DFT results

KNi$_{2}$S$_{3}$ in R$\bar{3}$m, no. 166 by r2SCAN + SOC => spin splitting of the valence band 0.00 meV, valence-band spin-splitting coefficient α 0.00 eV Å, conduction-band spin splitting Δ$_{c}$ 0.00 meV, spin-splitting coefficient α$_{CB}$ 0.00 eV Å
K4(O2)F6 in P-1 by r2SCAN + SOC => spin splitting of the valence band 0.00 meV, valence-band spin-splitting coefficient α 0.00 eV Å, conduction-band spin splitting Δ$_{c}$ 0.00 meV, spin-splitting coefficient α$_{CB}$ 0.00 eV Å
Ag$_{2}$MgSnSe$_{4}$ in I$\bar{4}$2m, no. 121 by r2SCAN + SOC => spin splitting of the valence band 0.00 meV, valence-band spin-splitting coefficient α 0.05 eV Å, conduction-band spin splitting Δ$_{c}$ 0.00 meV, spin-splitting coefficient α$_{CB}$ 0.19 eV Å
Ba2AlAsSe5 in Pnma by r2SCAN + SOC => spin splitting of the valence band 0.00 meV, valence-band spin-splitting coefficient α 0.00 eV Å, conduction-band spin splitting Δ$_{c}$ 0.00 meV, spin-splitting coefficient α$_{CB}$ 0.00 eV Å
MgSe$_{2}$ in P6$_{3}$/mmc, no. 194 by r2SCAN + SOC => spin splitting of the valence band 0.00 meV, valence-band spin-splitting coefficient α 0.00 eV Å, conduction-band spin splitting Δ$_{c}$ 0.00 meV, spin-splitting coefficient α$_{CB}$ 0.00 eV Å
C$_{2}$H$_{6}$N$_{8}$O$_{4}$ in P$\bar{1}$, no. 2 by r2SCAN + SOC => spin splitting of the valence band 0.00 meV, valence-band spin-splitting coefficient α 0.00 eV Å, conduction-band spin splitting Δ$_{c}$ 0.00 meV, spin-splitting coefficient α$_{CB}$ 0.00 eV Å
TlIn5Br6 in C2/m by r2SCAN + SOC => spin splitting of the valence band 0.00 meV, valence-band spin-splitting coefficient α 0.00 eV Å, conduction-band spin splitting Δ$_{c}$ 0.00 meV, spin-splitting coefficient α$_{CB}$ 0.00 eV Å
NaLaPo$_{2}$ in R$\bar{3}$m, no. 166 by r2SCAN + SOC => spin splitting of the valence band 0.00 meV, valence-band spin-splitting coefficient α 0.00 eV Å, conduction-band spin splitting Δ$_{c}$ 0.00 meV, spin-splitting coefficient α$_{CB}$ 0.00 eV Å
C$_{5}$H$_{5}$CuN$_{6}$O in P2$_{1}$/c, no. 14 by r2SCAN + SOC => spin splitting of the valence band 0.00 meV, valence-band spin-splitting coefficient α 0.00 eV Å, conduction-band spin splitting Δ$_{c}$ 0.00 meV, spin-splitting coefficient α$_{CB}$ 0.00 eV Å
C$_{14}$H$_{12}$Br$_{2}$N$_{8}$O$_{4}$Pd in P$\bar{1}$, no. 2 by r2SCAN + SOC => spin splitting of the valence band 0.00 meV, valence-band spin-splitting coefficient α 0.00 eV Å, conduction-band spin splitting Δ$_{c}$ 0.00 meV, spin-splitting coefficient α$_{CB}$ 0.00 eV Å
C$_{9}$H$_{7}$FeO$_{4}$ in P$\bar{1}$, no. 2 by r2SCAN + SOC => spin splitting of the valence band 0.00 meV, valence-band spin-splitting coefficient α 0.00 eV Å, conduction-band spin splitting Δ$_{c}$ 0.00 meV, spin-splitting coefficient α$_{CB}$ 0.00 eV Å
Co2Sn3S3 in R-3 by r2SCAN + SOC => spin splitting of the valence band 0.00 meV, valence-band spin-splitting coefficient α 0.00 eV Å, conduction-band spin splitting Δ$_{c}$ 0.00 meV, spin-splitting coefficient α$_{CB}$ 0.00 eV Å
C12H7ClFN3 in P-1 by r2SCAN + SOC => spin splitting of the valence band 0.00 meV, valence-band spin-splitting coefficient α 0.00 eV Å, conduction-band spin splitting Δ$_{c}$ 0.00 meV, spin-splitting coefficient α$_{CB}$ 0.00 eV Å
HgSO$_{4}$·3H$_{2}$O in Cc, no. 9 by r2SCAN + SOC => spin splitting of the valence band 0.00 meV, conduction-band spin splitting Δ$_{c}$ 0.00 meV
Sr3Be2O5 in P21/c by r2SCAN + SOC => spin splitting of the valence band 0.00 meV, valence-band spin-splitting coefficient α 0.00 eV Å, conduction-band spin splitting Δ$_{c}$ 0.00 meV, spin-splitting coefficient α$_{CB}$ 0.00 eV Å
CoP$_{2}$ in P2$_{1}$/c, no. 14 by r2SCAN + SOC => spin splitting of the valence band 0.00 meV, valence-band spin-splitting coefficient α 0.00 eV Å, conduction-band spin splitting Δ$_{c}$ 0.00 meV, spin-splitting coefficient α$_{CB}$ 0.00 eV Å
LiZrRhGe in F-43m by r2SCAN + SOC => spin splitting of the valence band 0.00 meV, valence-band spin-splitting coefficient α 0.07 eV Å, conduction-band spin splitting Δ$_{c}$ 0.00 meV, spin-splitting coefficient α$_{CB}$ 0.07 eV Å
PbBi$_{6}$S$_{10}$ in R$\bar{3}$m, no. 166 by r2SCAN + SOC => spin splitting of the valence band 0.00 meV, valence-band spin-splitting coefficient α 0.00 eV Å, conduction-band spin splitting Δ$_{c}$ 0.00 meV, spin-splitting coefficient α$_{CB}$ 0.00 eV Å
Ca2SnS3 in P-3m1 by r2SCAN + SOC => spin splitting of the valence band 0.00 meV, valence-band spin-splitting coefficient α 0.00 eV Å, conduction-band spin splitting Δ$_{c}$ 0.00 meV, spin-splitting coefficient α$_{CB}$ 0.00 eV Å
β-GaBr$_{2}$ by r2SCAN + SOC => spin splitting of the valence band 0.00 meV, conduction-band spin splitting Δ$_{c}$ 1 meV
AlPO$_{4}$ in P2$_{1}$, no. 4 by r2SCAN + SOC => spin splitting of the valence band 0.00 meV, conduction-band spin splitting Δ$_{c}$ 0.00 meV
C17H17N3OS in P-1 by r2SCAN + SOC => spin splitting of the valence band 0.00 meV, valence-band spin-splitting coefficient α 0.00 eV Å, conduction-band spin splitting Δ$_{c}$ 0.00 meV, spin-splitting coefficient α$_{CB}$ 0.00 eV Å
K$_{5}$LiGe$_{2}$O$_{7}$ in P2$_{1}$/c, no. 14 by r2SCAN + SOC => spin splitting of the valence band 0.00 meV, valence-band spin-splitting coefficient α 0.00 eV Å, conduction-band spin splitting Δ$_{c}$ 0.00 meV, spin-splitting coefficient α$_{CB}$ 0.00 eV Å
LuYV$_{2}$O$_{8}$ in I$\bar{4}$m2, no. 119 by r2SCAN + SOC => spin splitting of the valence band 0.00 meV, conduction-band spin splitting Δ$_{c}$ 0.00 meV
RbAuSiS$_{3}$ in C2/m, no. 12 by r2SCAN + SOC => spin splitting of the valence band 0.00 meV, valence-band spin-splitting coefficient α 0.00 eV Å, conduction-band spin splitting Δ$_{c}$ 0.00 meV, spin-splitting coefficient α$_{CB}$ 0.00 eV Å
Ca$_{4}$SiN$_{4}$ in P$\bar{1}$, no. 2 by r2SCAN + SOC => spin splitting of the valence band 0.00 meV, valence-band spin-splitting coefficient α 0.00 eV Å, conduction-band spin splitting Δ$_{c}$ 0.00 meV, spin-splitting coefficient α$_{CB}$ 0.00 eV Å
RbCuSe4 in P212121 by r2SCAN + SOC => spin splitting of the valence band 25 meV, conduction-band spin splitting Δ$_{c}$ 0.00 meV
CaGaF5 in C2/c by r2SCAN + SOC => spin splitting of the valence band 0.00 meV, valence-band spin-splitting coefficient α 0.00 eV Å, conduction-band spin splitting Δ$_{c}$ 0.00 meV, spin-splitting coefficient α$_{CB}$ 0.00 eV Å
Na3GeTe3 in P21/c by r2SCAN + SOC => spin splitting of the valence band 0.00 meV, valence-band spin-splitting coefficient α 0.00 eV Å, conduction-band spin splitting Δ$_{c}$ 0.00 meV, spin-splitting coefficient α$_{CB}$ 0.00 eV Å
C$_{6}$H$_{2}$F$_{4}$ in P2$_{1}$/c, no. 14 by r2SCAN + SOC => spin splitting of the valence band 0.00 meV, valence-band spin-splitting coefficient α 0.00 eV Å, conduction-band spin splitting Δ$_{c}$ 0.00 meV, spin-splitting coefficient α$_{CB}$ 0.00 eV Å
RbClO$_{4}$ in Pnma, no. 62 by r2SCAN + SOC => spin splitting of the valence band 0.00 meV, valence-band spin-splitting coefficient α 0.00 eV Å, conduction-band spin splitting Δ$_{c}$ 0.00 meV, spin-splitting coefficient α$_{CB}$ 0.00 eV Å
Pb$_{3}$(SeO$_{3}$)$_{2}$I$_{2}$ in C2/c, no. 15 by r2SCAN + SOC => spin splitting of the valence band 0.00 meV, valence-band spin-splitting coefficient α 0.00 eV Å, conduction-band spin splitting Δ$_{c}$ 0.00 meV, spin-splitting coefficient α$_{CB}$ 0.00 eV Å